- Li2SrSiO4 (lithium strontium orthosilicate) (space group I-42m), neutral Li monovacancy, 32 atoms/cell: DFT-r2SCAN average displacement of first-nearest-neighbor atoms away from the defect site 0.197 angstrom, max. displacement of host atoms 0.198 angstrom
- Sb2S3 (antimony trisulfide) (space group P21/m), atomically thin sheet, thickness of 3 layers: EV93 EA 3.46 eV